Simulation summary

[HSE06 on r2SCAN+rVV10 geometries] Hf in place of Al at the 180° domain wall on (21-30) in wurtzite AlN, an IDB* with a kink every 2½ cells, whose step moves those kinks, charge +1, one defect per 82 Å² of wall (remark: not checked against measurements; uncorrected for its images' field, which can attract the wall): defect–domain-wall binding energy (positive = attractive) = 0.041 eV, magnitude of ΔE between the domains on either side of the wall = 0.000 eV